First-principles data

| formula | symmetry | theory | shortest interatomic distance [Å] |
|---|---|---|---|
| Ge2 O6 Sn1 | C2/c | DFT (r2SCAN) | 1.723 |
| HfZrO$_{4}$ (HZO) | Pc | DFT (PBEsol) | 2.030 |
| B3 Fe4 | C2/c | DFT (PBE) | 1.825 |
| Al1 Ga1 In4 N6 | Cm | DFT (r2SCAN) | 1.893 |
| NiCu5 | C2/m | DFT (PBE) | 2.527 |
| Co2AgCu2 | C2/m | DFT (PBEsol) | 2.470 |
| HfZrIn2 | P21/m | DFT (PBEsol) | 2.801 |
| SiO$_{2}$ (silica) | Cc | DFT (LDA) | 1.603 |
| InAl3As4 | Cm | DFT (PBEsol) | 2.435 |
| Al1 B1 N2 | Cm | DFT (PBEsol) | 1.488 |
| Ge1 Mo1 Si5 W2 | Cm | DFT (PBEsol) | 2.577 |
| Si6C3SnGe2 | Cm | DFT (PBE) | 1.906 |